Q: What does crystal optics for second-harmonic generation (r2SCAN+rVV10's bands, shifted to HSE06's gap) give for LiGaSi2N4 (Pc) (wavelength: 1064)?
A: The walk-off angle along the optimal phase-matching direction at 1064 nm is 0.3 °, the double refraction for 1064 nm light is 0.034 and the shortest phase-matching SHG output wavelength is 516 nm.

Task: estimate the crystal optics for second-harmonic generation (r2SCAN's bands, shifted to HSE06's gap) result for Y2(CO3)2(SO4) (C2) (wavelength: 1064).
Answer: walk-off angle along the optimal phase-matching direction at 1064 nm 2.9 °, double refraction for 1064 nm light 0.118 and shortest phase-matching SHG output wavelength 190 nm

Q: What does crystal optics for second-harmonic generation (r2SCAN's bands, shifted to HSE06's gap) give for Cd2B5O9I·H2O (P1) (wavelength: 1064)?
A: The walk-off angle along the optimal phase-matching direction at 1064 nm is 1.1 °, the double refraction for 1064 nm light is 0.042 and the shortest phase-matching SHG output wavelength is 443 nm.

Task: estimate the crystal optics for second-harmonic generation (r2SCAN's bands, shifted to HSE06's gap) result for CsAu(IO3)4 (P1) (wavelength: 1064).
Answer: walk-off angle along the optimal phase-matching direction at 1064 nm 7.5 °, double refraction for 1064 nm light 0.244 and shortest phase-matching SHG output wavelength 361 nm

Q: What does crystal optics for second-harmonic generation (r2SCAN+rVV10's bands, shifted to HSE06's gap) give for Pb2(PF6)F3 (P321) (wavelength: 1064)?
A: The walk-off angle along the optimal phase-matching direction at 1064 nm is 0.6 °, the double refraction for 1064 nm light is 0.021 and the shortest phase-matching SHG output wavelength is 469 nm.

Q: What does crystal optics for second-harmonic generation (r2SCAN+rVV10's bands, shifted to HSE06's gap) give for CaB6N6Cl2 (P3) (wavelength: 1064)?
A: The walk-off angle along the optimal phase-matching direction at 1064 nm is 7.3 °, the double refraction for 1064 nm light is 0.308 and the shortest phase-matching SHG output wavelength is 262 nm.

Q: What does crystal optics for second-harmonic generation (r2SCAN's bands, shifted to HSE06's gap) give for TlNbV2O8 (Pc) (wavelength: 1064)?
A: The walk-off angle along the optimal phase-matching direction at 1064 nm is 7.4 °, the double refraction for 1064 nm light is 0.234 and the shortest phase-matching SHG output wavelength is 366 nm.

Q: What does crystal optics for second-harmonic generation (r2SCAN+rVV10's bands, shifted to HSE06's gap) give for PbSn(OH)4 (C2) (wavelength: 1064)?
A: The walk-off angle along the optimal phase-matching direction at 1064 nm is 2.3 °, the double refraction for 1064 nm light is 0.093 and the shortest phase-matching SHG output wavelength is 407 nm.

Q: What does crystal optics for second-harmonic generation (r2SCAN's bands, shifted to HSE06's gap) give for SnIF (Ama2) (wavelength: 1064)?
A: The walk-off angle along the optimal phase-matching direction at 1064 nm is 14.8 °, the double refraction for 1064 nm light is 0.813 and the shortest phase-matching SHG output wavelength is 445 nm.

Q: What does crystal optics for second-harmonic generation (r2SCAN's bands, shifted to HSE06's gap) give for CsSbAsF7 (P1) (wavelength: 1064)?
A: The walk-off angle along the optimal phase-matching direction at 1064 nm is 3.2 °, the double refraction for 1064 nm light is 0.095 and the shortest phase-matching SHG output wavelength is 256 nm.

Task: estimate the crystal optics for second-harmonic generation (r2SCAN's bands, shifted to HSE06's gap) result for Na2V3O6F5 (Cc) (wavelength: 1064).
Answer: walk-off angle along the optimal phase-matching direction at 1064 nm 10.8 °, double refraction for 1064 nm light 0.338 and shortest phase-matching SHG output wavelength 350 nm